dissociation of adsorbed AlI3 into adsorbed AlI2 and I on Mo(111) | harmonic transition-state theory on r2SCAN+rVV10//rev-vdW-DF2 (remark: the same calculation in rev-vdW-DF2 missed its lab check on barriers; it probably has a faster way to split) | decadic logarithm of the forward rate coefficient in s⁻¹ at 200 °C: 11.4 | decadic logarithm of the forward rate coefficient in s⁻¹ at 300 °C: 11.5 | decadic logarithm of the forward rate coefficient in s⁻¹ at 400 °C: 11.6 | log10(k_rev/s⁻¹) at 300 °C, per site at unit coverages: 5.1 | log10 of the reactive uptake coefficient per gas-surface collision at T = 300 °C: 0.0
Ru(C₂H₄)F₄* → RuF₄* + C₂H₄* on Ru(0001) | harmonic transition-state theory on rev-vdW-DF2 (remark: this method missed its lab check on barriers) | decadic logarithm of the forward rate coefficient in s⁻¹ at 200 °C: 6.8 | decadic logarithm of the forward rate coefficient in s⁻¹ at 300 °C: 7.8 | decadic logarithm of the forward rate coefficient in s⁻¹ at 400 °C: 8.5 | log10(k_rev/s⁻¹) at 300 °C, per site at unit coverages: 4.7
AlCl₄* → AlCl₃* + Cl* on Al/Ni-terminated NiAl(110) | harmonic transition-state theory on rev-vdW-DF2 (remark: this method missed its lab check on barriers) | decadic logarithm of the forward rate coefficient in s⁻¹ at 200 °C: 4.7 | decadic logarithm of the forward rate coefficient in s⁻¹ at 300 °C: 6.1 | decadic logarithm of the forward rate coefficient in s⁻¹ at 400 °C: 7.0 | log10(k_rev/s⁻¹) at 300 °C, per site at unit coverages: 2.4
the reaction SiBr2CH3* → CH3* + SiBr2* on Si-terminated C54-TiSi2(111) | harmonic transition-state theory on rev-vdW-DF2 (remark: this method missed its lab check on barriers) | decadic logarithm of the forward rate coefficient in s⁻¹ at 200 °C: 3.1 | decadic logarithm of the forward rate coefficient in s⁻¹ at 300 °C: 4.8 | decadic logarithm of the forward rate coefficient in s⁻¹ at 400 °C: 6.0 | log10(k_rev/s⁻¹) at 300 °C, per site at unit coverages: 7.6
loss of one H atom from adsorbed HN(CH3)2 to the surface, forming N(CH3)2* and H*, on Si-terminated Mo5Si3(110) | harmonic transition-state theory on RPBE//rev-vdW-DF2 | decadic logarithm of the forward rate coefficient in s⁻¹ at 200 °C: 7.3 | decadic logarithm of the forward rate coefficient in s⁻¹ at 300 °C: 8.4 | decadic logarithm of the forward rate coefficient in s⁻¹ at 400 °C: 9.2 | log10(k_rev/s⁻¹) at 300 °C, per site at unit coverages: 2.5 | log10 of the reactive uptake coefficient per gas-surface collision at T = 300 °C: -7.8
elementary step SiFN(CH3)2* → N(CH3)2* + SiF* on Si-terminated PtSi(011) (b < a < c setting) | harmonic transition-state theory on optB88-vdW//rev-vdW-DF2 (remark: the same calculation in rev-vdW-DF2 missed its lab check on barriers) | decadic logarithm of the forward rate coefficient in s⁻¹ at 200 °C: 7.6 | decadic logarithm of the forward rate coefficient in s⁻¹ at 300 °C: 8.6 | decadic logarithm of the forward rate coefficient in s⁻¹ at 400 °C: 9.3 | log10(k_rev/s⁻¹) at 300 °C, per site at unit coverages: 6.7
surface reaction NH2* + O* → NH* + OH* on the Si-terminated NiSi2(111) surface | harmonic transition-state theory on optB88-vdW//rev-vdW-DF2 (remark: the same calculation in rev-vdW-DF2 missed its lab check on barriers) | log10 of the forward rate constant in site⁻¹ s⁻¹ at 200 °C and unit coverages: 8.8 | log10 of the forward rate constant in site⁻¹ s⁻¹ at 300 °C and unit coverages: 9.2 | log10 of the forward rate constant in site⁻¹ s⁻¹ at 400 °C and unit coverages: 9.5 | log10(k_rev/s⁻¹) at 300 °C, per site at unit coverages: 11.1
reaction Al(hfac)Cl* → Al(hfac)* + Cl* on Al-terminated θ-CuAl2(001), hfac: hexafluoroacetylacetonate | harmonic transition-state theory on rev-vdW-DF2 (remark: this method missed its lab check on barriers) | decadic logarithm of the forward rate coefficient in s⁻¹ at 200 °C: 4.5 | decadic logarithm of the forward rate coefficient in s⁻¹ at 300 °C: 6.0 | decadic logarithm of the forward rate coefficient in s⁻¹ at 400 °C: 7.0 | log10(k_rev/s⁻¹) at 300 °C, per site at unit coverages: 11.5